Computed values

Crystal; Case; Functional; Remark; Adsorption energy (negative if bound) [eV]
SiMe3(NMe2) adsorbed on bare GaAs(110); coverage 0.74 per nm², intact; ωB97M-V//r2SCAN+rVV10; the same calculation in r2SCAN+rVV10 missed its lab check; -1.19